[GFN1-xTB (tight binding)] trigonal ordered MoS0.5Se1.5 (space group P3m1), Bi on the Mo site (next to 6 Se), 1 out of 8 (remark: doubtful: it relaxed to a cell whose proportions differ from the given one's by over 8%): computed gap between filled and empty levels = 0.000 eV
[GGA-PBEsol] rhombohedral In2Al3As4Sb (space group R3m), neutral As vacancy (site 3 of 4), 30 atoms per supercell (remark: doubtful: the moment doesn't fit the electron count, so bands are partly filled on this k-mesh): computed gap between filled and empty levels = 0.000 eV
[PBE+D3(BJ)] trigonal Se (space group P3_121), neutral monovacancy, 27 atoms per supercell (remark: doubtful: the moment doesn't fit the electron count, so bands are partly filled on this k-mesh): computed gap between filled and empty levels = 0.000 eV
[rev-vdW-DF2] Mo2S2SeTe (space group P3m1), neutral Se-on-Mo antisite (next to 3 S and 3 Te), 24-atom cell: computed gap between filled and empty levels = 0.000 eV